First-principles data

## 4H-SiC (P63mc), Nb on Si's site, 4H polytype, charge 0, spin 1/2, on the quasi-cubic site of Si, about C1 symmetry, nucleus: Si with 4 C at 1.86 to 1.91 Å, 3.03 Å from the atom with the most spin
HSE06 results
remark: not fully relaxed; the isotropic part lacks core polarization
²⁹Si A-tensor principal component of least magnitude: -56.2 MHz
²⁹Si principal hyperfine coupling constant (intermediate in magnitude): -56.9 MHz
largest-magnitude principal component of A(²⁹Si): -61.8 MHz